First-principles data

crystal, space group, theory, result
CaIn2TiO6, "Ibca, No. 73", r2SCAN, mass density 5.43 g/cm3; energy relative to competing phases 129 meV per atom; atomisation energy per atom 5.38 eV atom⁻¹
B3O3N, P63/mmc, r2SCAN, computed VBM–CBM gap 5.89 eV